Calculated properties

Compound; Symmetry; Case; Method; Remark; Result
gas-phase reaction Al(CH3CH(CH3)O)(CH3)2 + SiH3OH → Al(CH3CH(CH3)O)(OSiH3)(CH3) + CH4; -; "second reactant: a molecular model of a lone silanol, in its smallest model; surface modeled: silica"; transition-state theory with Eckart tunneling on PW6B95-D3(BJ)//ωB97X-D3(BJ); "not checked against measurements; overstated, as the saddle lies below the reactants"; "log₁₀[k∞(100 °C)/(cm³ molec⁻¹ s⁻¹)] -13.5; log₁₀[k∞(200 °C)/(cm³ molec⁻¹ s⁻¹)] -14.0; log₁₀[k∞(300 °C)/(cm³ molec⁻¹ s⁻¹)] -14.3; log₁₀[k∞(400 °C)/(cm³ molec⁻¹ s⁻¹)] -14.5"
diamond cubic elemental silicon; Fd-3m; Se at a substitutional site, charge +2, defect conc. 1E20 cm-3, w/o free-carrier scattering; r2SCAN + T-matrix and Boltzmann transport; this method missed its lab check on dopants that give free carriers; "mean phonon-defect scattering rate τ⁻¹ at 1 THz from the mass perturbation VM alone 0.095 ns⁻¹; mean phonon-defect scattering rate τ⁻¹ at 1.5 THz from the mass perturbation VM alone 0.58 ns⁻¹; mean phonon-defect scattering rate τ⁻¹ at 2 THz from the mass perturbation VM alone 2.5 ns⁻¹; mean phonon-defect scattering rate τ⁻¹ at 3 THz from the mass perturbation VM alone 56 ns⁻¹; mean phonon-defect scattering rate τ⁻¹ at 4 THz from the mass perturbation VM alone 89 ns⁻¹; mean phonon-defect scattering rate τ⁻¹ at 6 THz from the mass perturbation VM alone 43 ns⁻¹"
the aqueous equilibrium [MoOF3(H2O)2] + HF ⇌ [MoOF3(HF)(H2O)] + H2O; -; -; ωB97M-V/C-PCM//B3LYP-D4 with no outer waters; not checked against measurements, and ωB97M-V/SMD's mean absolute error on binding constants is 8.1 log units; decimal logarithm of the equilibrium constant K at 25 °C -6.0
amorphous SiO2 with 4.1 OH per nm², carrying the product of Ru(chd)(CO)3 → Ru(chd)(CO)2* + CO; -; reaction Ru(chd)(CO)2* + H2 → Ru(chd)(CO)2(H2) (which leaves the surface), 1.45 nm² cell, gas at 10 Pa; transition-state theory on rev-vdW-DF2//r2SCAN+rVV10; "not checked against measurements; a higher saddle may lie on the way; one patch of a glass that a learned potential made; the precursor's own reaction is doubtful; the slab has a lower form"; "log10 of the site-normalized net reaction rate in s⁻¹ at 150 °C, with competing channels neglected 1.2; log10 of the site-normalized net reaction rate in s⁻¹ at 250 °C, with competing channels neglected 1.9; log10 of the site-normalized net reaction rate in s⁻¹ at 350 °C, with competing channels neglected 2.3; log10 of the site-normalized net reaction rate in s⁻¹ at 450 °C, with competing channels neglected 2.7"
hexamethyldisiloxane adsorbed on bare Cu(111); -; adsorbed as the whole molecule, 0.67 per square nanometre; vdW-DF2; the same calculation in r2SCAN+rVV10 missed its lab check; adsorption energy (negative if bound) -0.53 eV
hydrogenated amorphous silicon carbide (SiC:H) with 42% H (modelled as Si40C44H60); -; one HF molecule, at one cell's bottleneck, in a ring of 12 Si and 12 C atoms, centred 1.52 Å from the nearest atom of the undisturbed glass, closest contact H to H 1.15 Å, at the transition state; r2SCAN+rVV10; the glass is a bond-switching model; "ω_harm of the guest (highest mode, fixed host) 3010 1/cm; 2nd highest guest harmonic frequency in the frozen-host approximation 770 1/cm; ω_harm of the guest (3rd highest mode, fixed host) 640 1/cm; ω_harm of the guest (4th highest mode, fixed host) 390 1/cm; ω_harm of the guest (5th highest mode, fixed host) 230 1/cm"
La/F co-substituted rutile TiO₂ (1 Ti-site La and 1 O-site F per 8 f.u.); -; most stable of the configurations considered, sp. gr. P1, a ≤ b (ideal rutile axes), single domain at 0 K, cell fixed at its stress-free shape and volume; PBEsol; "the same calculation in r2SCAN+rVV10 missed its lab check; the rutile cell is partly reconstructed; the cell is polar, so this may be a frozen ferroelectric's response; undoped rutile TiO2 comes out much too soft"; "orientationally averaged static dielectric constant 38.5; zero-frequency relative permittivity along a 33.3; b-axis static k value 34.0; static permittivity εc 48.3"
H2S adsorbed on GaN(0001), with three F for every four top Ga atoms; -; coverage 0.95 per nm², intact; HSE06-D3//r2SCAN+rVV10; "not checked against measurements; the slab has an unscreened polarization field; a bond of the surface opens"; adsorption energy (negative if bound) -1.68 eV